DFT results

Formula & Symmetry & Method & Shear modulus [GPa] & Young's modulus [GPa] \\
\hline
TlNb3O8 & Cmm2 & DFT-r2SCAN & 66 & 171 \\
NbCu4In5 & P4/mmm & DFT-r2SCAN & 34 & 92 \\